DFT results

## RhCuAs (No. 216)
PBEsol results
calculated band gap: 0.00 eV